We ran r²SCAN on Li2MoTe3 (P1, triclinic) and found that its ΔH_f is -0.67 eV/atom.
We ran r²SCAN on indium vanadate (I4_1/amd, tetragonal) and found that its ΔH_f is -2.22 eV/atom.
We ran r²SCAN on TiMoPt2 (Cmcm, orthorhombic) and found that its ΔH_f is -0.70 eV/atom.
When Ga5C (C2/m, monoclinic) is calculated with r²SCAN, the ΔH_f is 0.40 eV/atom.
When Ti2Ni4P3 (Pnma, orthorhombic) is calculated with r2SCAN+rVV10, the ΔH_f is -0.94 eV/atom.
When BeTa2O6 (P321, trigonal) is calculated with r²SCAN, the ΔH_f is -2.99 eV/atom.
We ran r2SCAN+U on alpha-PbO2-type germanium dioxide (Pbcn, orthorhombic) and found that its ΔH_f is -1.88 eV/atom. When GeO2 (phase not stated) is measured, the formation enthalpy is -580 kJ/mol, or -2.004 eV/atom (298 K).
We ran r2SCAN+rVV10 on OsSb2O7 (Pc, monoclinic) and found that its ΔH_f is -1.32 eV/atom.